Calculated properties

[DFT-PBEsol] L12 TiPd3 (remark: without LO-TO splitting): highest zone-center phonon frequency = 219 cm⁻¹